HSE06 on r²SCAN geometries run on a-InGaZnO4 (low density, 5.53 g/cc), O atom (bonded to 2 In and 1 Ga; 2.77 Å from the defect) at an O vacancy holding one H (charge +1; as H on metal; the missing O was bonded to 1 In and 2 Ga; nearest metals Ga at 1.8 Å, Ga at 1.8 Å, In at 2.2 Å, Zn at 3.4 Å and In at 3.4 Å) (remark: such values missed their lab check; a learned potential made the glass; the sign means little, as η is near 1) finished: C_Q (e²qQ/h) of ¹⁷O = 4.29 MHz